formula & system & functional & remark & vacuum level shift relative to the unmodified surface, referenced to the electrostatic potential deep in the slab [eV] \\
\hline
hydroxylated monoclinic HfO2(001), with 7.6 bridging OH per nm², after replacing 7.6 OH per nm² by Br & 1.05 nm² cell & rev-vdW-DF2//r²SCAN+rVV10 & - & 1.13 \\
H-terminated Si(110) (one H per top Si atom) with 1.6 H per nm² additionally adsorbed & in-plane supercell area: 1.25 nm2 & r²SCAN+rVV10 & a rebuilt layer, which a real surface needn't reach; this method missed its lab check on level shifts & 0.06 \\
reorganized amorphous Si$_{3}$N$_{4}$ surface with NH$_{2}$ and NH terminations after HCl adsorption to a coverage of 3.4 nm⁻² & in-plane supercell area: 1.16 nm2 & HSE06//r²SCAN+rVV10 & a rebuilt layer, which a real surface needn't reach; one patch of a glass that a learned potential made & 0.71 \\